{"compound": "monoclinic Ta2PbO6", "space_group": "C2/m", "method": "PBEsol", "lowest optical-branch frequency at the BZ center (negative for an imaginary mode) [1/cm]": 46.86, "⟨ε∞⟩": 4.849, "mean long-wavelength refractive index": 2.202}